Simulation summary

Neutral antisite Co on the Ni sublattice (next to 4 Cu and 8 Ni) in Co1 Cu1 Ni1 (P4mm, No. 99) (calculated in a cell of 54 atoms) was studied in r2SCAN, where its average outward movement of the atoms coordinating the defect site equals 0.002 Å and its maximum atomic displacement in the host lattice equals 0.013 Å.
The (010) surface of Bi2 Br2 Mg1 Mn1 S4 (C2/m, No. 12) (slab thickness = 7.8 Å) was studied in r²SCAN+rVV10 (remark: not the ground state), where its CBM depth below vacuum equals 3.92 eV.
Within PBEsol, Au substituting for Pt in Co1 Hf1 Pt2 (P4/mmm, No. 123) (25% Au doping) is found to have an average DOS within approximately ±0.4 eV of the Fermi level of 0.558 states/eV per atom, a spin polarization near E_F of -37.34 %, a net spin magnetic moment per cell of 0.711 μB and a largest atomic spin magnetic moment of 0.428 μB.
Within HISS+SOC, the (100) surface of antimony oxysulfide (Cmc21, No. 36) (slab thickness = 5.8 Å) (remark: doubtful: the cells may differ in a second way, such as a distortion that only some of them made, so their differences needn't come from the stated change) is found to have an IP of 5.91 eV.